Calculated properties

Q: What does CCSD(T)//ωB97X-D3(BJ) give for SiBr3⁻ formation by electron impact on gas-phase Si2Br6 (ion-pair channel, with SiBr3⁺ as co-product) (parent molecule: hexabromodisilane) (remark: not checked against measurements)?
A: The thermochemical threshold Eth(0 K) is 7.67 eV.